Calculations on rhombohedral GaSbSe₂Te [R3m, rhombohedral] with optPBE-vdW (remark: doubtful: the gap is so narrow that the bands may be crossed or inverted) yield a calculated band gap of 0.07 eV.
With HISS, we obtain for HfIrSi [Pnma] a calculated band gap of 0.00 eV. In the lab, it shows a band gap of 0 eV (C37 (Co2Si type), a metal, no gap).